First-principles data

Formula & Symmetry & Case & Method & Remark & Result \\
\hline
OH-covered Cu₂O(100) (5.6 bridging OH per nm²), a model for native Cu oxide & - & reaction O-H* + HfCp(OMe)3 → O-Hf(C5H5)(OMe)2* + MeOH (HfCp(OMe)3 = (cyclopentadienyl)trimethoxohafnium), in-plane cell area 1.43 nm² & optB88-vdW//r2SCAN+rVV10 & not checked against measurements & energy of the adsorbed products relative to the separated reactants -1.56 eV; ΔE, separated reactants → separated products -0.98 eV; ΔE_des (gaseous product) 0.58 eV \\
gallium nitride & - & Feᵢ defect, lowest-energy configuration for each charge state & HSE06 & not checked against measurements & relaxation volume (charge state +2, electron reservoir at the VBM) 12.8 Å3; ΔV_rel (q = +2, E_F = E_C) 25.0 Å3; slope of defect formation energy vs. (001) biaxial tensile strain, charge state +2, Fermi level at VBM -312 meV/%; strain derivative of the defect formation energy for uniaxial stress along [100] (tensile strain positive), charge state +2, E_F at the VBM, minimum over defect orientations -117 meV/%; maximum strain derivative of the defect formation energy over orientations, uniaxial tension along [100], charge state +2, Fermi level at the VBM -101 meV/% \\
amorphous In-Ga-Zn oxide (In:Ga:Zn = 1:2:1) & - & Ga atom (bonded to 4 O; 3.16 Å from the defect) at an O vacancy holding one H (charge -1; as H on metal; the missing O was bonded to 1 In, 1 Ga and 1 Zn; nearest metals In at 2.0 Å, Zn at 2.1 Å, Ga at 2.6 Å, Ga at 3.2 Å and Zn at 3.5 Å) & r2SCAN & not checked against measurements; a learned potential made the glass; metals trap two of the electrons, and in HSE06 such forms are almost never as stable as charge +1; includes a lasting rearrangement of the glass; without the cell's charged background, about 0.2 eV higher per unit of positive charge; with the core hole its sign may differ & initial-state gallium 1s core-electron binding energy minus its mean value in the film without defects 0.11 eV; initial-state chemical shift of the Ga 1s XPS binding energy from the same atom's defect-free value 0.21 eV \\
perovskite SrTiO₃/CaZrO₃ (111) superlattice & - & 3 and 1 cation planes in turn, stress-free, space group R3, pseudocubic axes a ≤ b ≤ c, single domain at 0 K and fixed strain & LDA & the same calculation in r2SCAN+rVV10 missed its lab check; the cell is polar, so this may be a frozen ferroelectric's response; omits the quantum motion that keeps real SrTiO3 non-polar & Tr(ε_static)/3 62.7; total (electronic + ionic) out-of-plane dielectric constant 61.5; total (electronic + ionic) dielectric constant along a 62.3; b-axis static dielectric constant 62.5; static permittivity ε_c 63.1 \\
Ta(CH₃O)₃(NH₂)(ads) → Ta(CH₃O)₃(ads) + NH₂(ads) on ε-TaN(10-11) (N termination) & - & - & RPBE//rev-vdW-DF2 & - & activation energy from the adsorbed reactant 0.76 eV \\
silicon-rich amorphous SiN:H network in which H makes up 13% of the atoms (Si₅₂N₅₆H₁₆ cell) & - & reaction Si-N + HF → Si-F + H-N of one molecule with one Si-N bond, product of attack at the Si of one SiN4 unit, on a typical 1.75 Å bond whose leaving N was shared by 3 Si at 118° and 127° to it & r2SCAN+rVV10 & the glass is a bond-switching model; the attacked bond doesn't fully break & net charge on the attacked Si by Bader partitioning 3.12 e; AIM charge on the departing nitrogen atom -2.00 e; Bader charge q of the F from the incoming molecule -0.88 e; Bader charge on the transferred H atom 0.44 e \\
loss of H⁻ from SiH₂Cl on gas-phase electron attachment to leave neutral SiHCl & - & - & B2GP-PLYP-D3(BJ)//ωB97X-D3(BJ) & not checked against measurements & thermodynamic threshold energy at 0 K 2.00 eV \\
clean W(100) surface & - & one impact of a neutral 25 eV He atom, incident along the normal, on a line that passes 0.77 Å from W at the top and 1.23 Å from W 1.5 Å below the top, slab at 0 K & r2SCAN molecular dynamics & not checked against measurements; one trajectory, not a mean & number of target bonds broken and not re-formed 0.00 \\
dissociation of adsorbed CH₃CH(CH₃)NH into adsorbed CH₃CH(CH₃)N and H on the Al/Ni-terminated NiAl(110) surface & - & - & r2SCAN+rVV10//rev-vdW-DF2 & not checked against measurements & ΔE_rxn (species adsorbed separately) -0.32 eV \\
alpha-alumina & - & Cl_O-V_Al complex, charge +1, spin 1/2, about C1 symmetry, nucleus: Al with 5 O at 1.77 to 2.05 Å and 1 Cl at 2.57 Å, 4.8 Å from the atom with the most spin & DD-PBE0 on HSE06 geometries & the ground state is unsure; the isotropic part lacks core polarization & ²⁷Al isotropic hyperfine coupling constant -4.74 MHz; ²⁷Al anisotropic hyperfine constant b (A∥ = a + 2b) 0.73 MHz \\
Mo & Im-3m & free-standing 0.45 nm thick (110) film, 2 atomic layers, 300 K, current along [001] & RPBE on rescaled r2SCAN geometries & not checked against measurements & width-normalised Sharvin conductance G_Sh/W 10.9 G₀/nm; ballistic electrical conductance divided by cross-section area 1.88 ×10¹⁵ S/m²; ballistic G/A as a fraction of the bulk value 1.51; σ/σ_bulk in the constant relaxation time approximation with τ = τ_bulk 1.20 \\
indium zinc oxide (amorphous, 1 In per 3 Zn) & - & O atom (neighbours Zn at 2.01 Å (which has 4 O), Zn at 2.03 Å (4 O), In at 2.20 Å (5 O), In at 2.32 Å (6 O); 3.14 Å from the defect) at an O vacancy (charge +1; the missing O was bonded to 4 Zn; nearest metals Zn at 1.9 Å, Zn at 2.1 Å, Zn at 2.3 Å, Zn at 2.4 Å and Zn at 3.4 Å) & LAK on r2SCAN geometries & a learned potential made the glass; the structure isn't a minimum in HSE06; it may ionize in a larger cell; this form is never the stable one in HSE06 & spin-up minus spin-down s-electron count in the atomic PAW sphere 0.004 electrons; α minus β p-electron population in the atom's PAW sphere 0.033 electrons \\
rutile GeO2 & P42/mnm & As on Ge's site, charge +1, no free-carrier scattering, 1e20 defects/cm³, averaged over directions & PBEsol (partly with r2SCAN force constants) + T-matrix and Boltzmann transport & the same calculation in r2SCAN missed its lab check on dopants that give free carriers; the defect's scattering is probably a little low; the change in the bonds probably reaches beyond the atoms calculated & relative lowering of the 300 K lattice thermal conductivity 3.6 %; Δ(1/κ) at 300 K 0.82 m K/kW \\
gas-phase oxidative addition Pt(CH3)2(cod) + SiH2Cl2 → PtH(SiHCl2)(CH3)2(cod) & - & cod: 1,5-cyclooctadiene & PW6B95-D3(BJ)//ωB97X-D3(BJ) & the same calculation in ωB97M-V missed its lab check on activation energies & enthalpic barrier at 298 K from infinitely separated reactants along the singlet reaction path 46.6 kJ/mol \\
2H-molybdenum ditelluride & P6₃/mmc & In_Mo defect, Δμ_i = 0 for all elements, relative to the elemental phases & HSE06 & not converged with the cell's size; a hybrid suits this metal reservoir poorly; not checked against measurements & formation energy at the VBM for charge state +1 2.98 eV \\
amorphous SiO₂ with 4.1 OH/nm² & - & inhibitor layer of aniline (bound by aniline + OH* → C6H6N* + H2O), in-plane cell area 1.45 nm² & rev-vdW-DF2//r2SCAN+rVV10 & r2SCAN+rVV10 missed its lab check on layers' densities and losses; one patch of a glass that a learned potential made; the full layer is unfavourable at 200 °C and 100 Pa; the slab has a lower form; this layer may not form & saturation coverage θ_sat (filled until no sites remain or further molecules gain over 0.5 eV less than the first) 3.4 molecules per nm² \\
substitutional Ga impurity at a lattice site 2.3 Å beneath the (111) surface of Pt & - & - & RPBE on rescaled rev-vdW-DF2 geometries & the same calculation in rev-vdW-DF2 missed its lab check on pure metals & substitution energy E_sub with GaH₃ gas minus 3/2 H₂ as the Ga reservoir and solid Pt as the Pt reservoir -2.99 eV; seg. energy (ref. like site at depth 4.6 Å, negative favors this site) -0.12 eV \\
InGaZnO₄ in a low-density amorphous state at 4.75 g/cm³ & - & O atom (bonded to 3 In; 3.04 Å from the defect) at interstitial H (charge -1; as a hydroxyl; nearest metals Zn at 2.6 Å, In at 2.8 Å, In at 2.8 Å, Zn at 2.9 Å and Zn at 3.1 Å) & HSE06 on r2SCAN geometries & such values missed their lab check; a learned potential made the glass; it may ionize in a larger cell; metals trap two of the electrons, and in HSE06 such forms are almost never as stable as charge +1 & ¹⁷O C_Q 6.00 MHz \\
BH₂Cl* on Rh(211) & - & - & optB88-vdW//rev-vdW-DF2 & the same calculation in rev-vdW-DF2 missed its lab check & chemisorption or physisorption energy (negative if bound) -2.32 eV; ΔE_f (vs. BH₃(g), HCl(g), H₂(g)) -3.28 eV \\
slab of Si(111) whose top-layer atoms are each capped with one H & - & etch step (*Si)3Si• + CH3Cl(g) → (*Si)3SiCl + CH3(g) (the dangling bond taking Cl from CH3Cl), A_cell = 1.15 nm² & HSE06-D3(BJ)//r2SCAN+rVV10 with a ωB97M-V cluster correction & r2SCAN+rVV10 missed its lab check on barriers; semilocal DFT tends to lower or remove radicals' barriers & activation energy from the adsorbed state 0.58 eV; energy of the transition state with respect to the infinitely separated reactants 0.34 eV; reverse barrier from the adsorbed products 0.97 eV; overall activation energy (maximum energy rise from any state to any later state, desorption included) 0.58 eV \\
cubic cobalt monosilicide & P2₁3 & suspended (100)-oriented film, 0.88 nm in thickness,, 16 atomic layers, both surfaces Co/Si-terminated and cleaved 0.87 Å above the next Co/Si layer & r2SCAN & magnetic here, unlike the bulk, perhaps spuriously; functionals differ widely on its moments & largest local magnetic moment on any atom 1.01 μB; min. on-site moment μ_min (negative if antiparallel to μ_max) -0.67 μB; summed site magnetic moments Σm_i per 16-atom cell 0.92 μB \\
a free-standing (110) film of 8 cation layers cut from monoclinic (P21/c) ZrO2 & - & with 1 HF taken up on each face per 39 Å² cell & LDA on r2SCAN+rVV10 geometries & not checked against measurements & γ_surf (mean of both faces, relative to the crystal and free HF at 0 K) 0.54 J m-2; energy measured from the monoclinic (P21/c) bulk and a reservoir of free HF at 0 K 163.3 meV per cation; ΔE_ads per HF vs. the bare slab (exothermic if negative) -2.454 eV \\
gaseous MeCN & - & name: acetonitrile & PBE0-D3(BJ)//ωB97X-D3(BJ) & - & vertical IE 12.22 eV; adiabatic IP 11.78 eV \\
gaseous tetrakis(tert-butoxo)tin (Sn(OtBu)4) & - & C atom (bonded to 3 H and C; one of 12 alike), isolated gas-phase molecule & r2SCAN ΔSCF on r2SCAN+rVV10 geometries & - & C 1s CEBE (vs. vacuum, calibrated to one measured line) 290.06 eV; ΔE_B(C 1s) relative to C bound to 4 H in CH₄(g) -0.78 eV; initial-state component of the C 1s binding energy shift with respect to C coordinated by 4 H atoms in gaseous CH₄ 0.12 eV; core-hole screening part of the C 1s CLS relative to C coordinated to 4 H in an isolated CH₄ molecule -0.90 eV \\